First-principles data

compound, space group, case, method, remark, result, experimental value
Cd4HgS3Se2, Imm2, -, PBEsol, -, electron band mass 0.05 m₀, -
Pt₄Ru₂Sc₃Zr₃, #139, -, MACE-MPA-0 (machine-learned potential), -, G_Hill 40.01 GPa; Hill-averaged Young's modulus 110.3 GPa; frequency of the highest optical mode at Γ in the computed cell 232.8 cm⁻¹; alloy formation enthalpy from the P4/mmm parent compounds Sc₃RuPt₂ and Zr₃RuPt₂ -12.23 meV per atom; Voigt-Reuss-Hill Poisson ratio ν_VRH 0.379; longitudinal wave velocity of the polycrystalline aggregate 4.386 km/s, -
TiPd7, Fm-3m, "+3% biaxial strain in the (001) plane, other dimensions held", r2SCAN, without LO-TO splitting, highest optical phonon frequency at Γ 202 cm⁻¹, -
ordered Hf₀.₅Ti₀.₅S₀.₂₅Se₁.₇₅, #156, "+2% biaxial strain in the (0001) plane, other dimensions held", HSE06+D3(BJ), -, calculated band-gap energy 0.36 eV, -
ordered Sc₀.₇₅In₀.₂₅N, #123, -, PBEsol on HSE06 bands + spin-orbit coupling, doubtful, "electron mobility parallel to c at room temperature 0.116 cm²/(V s); electron mobility parallel to the applied stress at room temperature 0.116 cm²/(V s); hole mobility at room temperature averaged over x, y and z 181.5 cm²/(V s); basal-plane μp at room temperature 255.7 cm²/(V s); hole drift mobility μp (∥ c, T = 300 K) 33.12 cm²/(V s); μh along the stress axis at room temperature 33.12 cm²/(V s)", -
In3GaAlAs5, R3m, -, PET-MAD-S 1.6 (machine-learned potential), -, minimum optical phonon frequency ω_min at the Γ point (imaginary modes negative) 35.28 cm⁻¹, -
Sc2HfN2, Immm, -, PET-OMat-S (machine-learned potential), -, bulk elastic modulus 145 GPa, -
ordered CdS₀.₂Se₀.₄Te₀.₄, #107, -, LDA+SOC, -, mean atomic volume 23.0 Å3/atom, -
HgZn3Te3S, Cm, -, PET-OMAD-S (machine-learned potential), -, formation energy per atom -0.37 eV/atom, -
ordered LaAlTe₀.₅Se₁.₅, #6, -, PBEsol, -, formation energy per atom -1.31 eV/atom, -
MgAuTa₂, #123, -, OFR2, -, density of states N(E) averaged over approximately EF ± 0.2 eV 0.735 states/eV per atom; average electron speed at the Fermi level 4.548 10⁵ m/s, -
ThOF2, Pmmn, -, MS0, -, formation energy per atom -3.98 eV/atom, ThOF2 (phase not stated): formation enthalpy = -401 kcal/mol (298 K)
NaLiSO₄, #82, -, TM, -, calculated band-gap energy 5.51 eV, -
Y₃MgC, #221, -, r2SCAN, -, mean atomic volume 24.9 Å3/atom, -
GaV₃O₈, #8, -2.4% uniaxial strain along [010], mBEEF, -, calculated band-gap energy 0.00 eV, -
Ti3Pt2Au, P4/mmm, -, PBEsol, doubtful: the cell is unstable against strain in DFT, elastic constant C11 177.8 GPa; elastic constant C12 246.6 GPa; elastic constant C13 123.6 GPa; elastic constant C33 358.1 GPa; elastic constant C44 63.16 GPa, -
stannite ZnCu₂SiTe₄, #121, -0.75% uniaxial strain along [110], PBEsol, -, calculated band-gap energy 0.15 eV, "unstrained ZnCu2SiTe4 (stannite, I-42m): band gap = 1.47 eV (300 K, direct)"
Al₄NAs₃, #38, -, PET-OMAD-S (machine-learned potential), without LO-TO splitting, highest optical phonon frequency at Γ 545 cm⁻¹, -
ordered NaCl₀.₇₅Br₀.₂₅, #221, -, HSE06+BSE, -, binding energy of the lowest Q = 0 exciton 0.800 eV; excitation energy of the lowest-lying bright excitonic state 5.407 eV; refractive index at 589 nm including excitonic effects 1.780, -
Mg₄SrS₅, #12, -, r2SCAN, -, Mg-site bond length averaged over the 6 nearest neighbours 2.658 Å, -
ordered RuGe₀.₅Sn₀.₅, #123, -, PBEsol, -, formation energy per atom -0.18 eV/atom, -
Si2GeGa, Cm, -, PET-OMAD-S (machine-learned potential), doubtful: it relaxed to a cell whose proportions differ from the given one's by over 8%, minimum optical phonon frequency ω_min at the Γ point (imaginary modes negative) 83.57 cm⁻¹, -
PdTi₅, #65, "+3% uniaxial strain along [100], other dimensions held", MACE-MPA-0 (machine-learned potential), -, E_strain 6.690 meV per atom; uniaxial normal stress (compression negative) 4.249 GPa, -
AlBN₂, #6, -1% uniaxial strain along [100], rVV10, -, E_strain 0.698 meV per atom; uniaxial normal stress (compression negative) -2.289 GPa, -
AgYOTe, #166, -, MACE-MPA-0 (machine-learned potential), -, bulk elastic modulus 66 GPa, -
Be₄SO₃, #38, "+2% biaxial strain in the (001) plane, other dimensions held", r2SCAN+D3(BJ), -, E_strain 8.285 meV per atom; half-trace of the in-plane stress tensor (compression negative) 7.276 GPa, -
W₂B₃, #44, -, MS0, -, density of states N(E) averaged over approximately EF ± 0.2 eV 0.256 states/eV per atom, -
ordered SrZr₀.₅Ti₀.₅O₃, #6, -, PBEsol, -, formation energy per atom -3.21 eV/atom, -
ordered Ni₂Ga₂Si₀.₅Ge₀.₅, #12, -, HSE06, -, density of states N(E) averaged over approximately EF ± 0.4 eV 0.208 states/eV per atom; alloy formation enthalpy from the P3̄m1 parent compounds Ni₂Ga₂Ge and Ni₂Ga₂Si 0.755 meV per atom, -
TiNi2Si, Fm-3m, -, MACE-MPA-0 (machine-learned potential), -, minimum optical phonon frequency ω_min at the Γ point (imaginary modes negative) 139.1 cm⁻¹, -
MnSi₂, #123, -, r2SCAN+SOC, -, density of states N(E) averaged over approximately EF ± 0.2 eV 0.470 states/eV per atom; largest on-site spin moment 0.807 μ_B; largest magnitude of the atomic orbital moment μL 0.004 μ_B, -
NiMgO₂, #141, -, r2SCAN, not the ground state; without LO-TO splitting, highest optical phonon frequency at Γ 508 cm⁻¹, -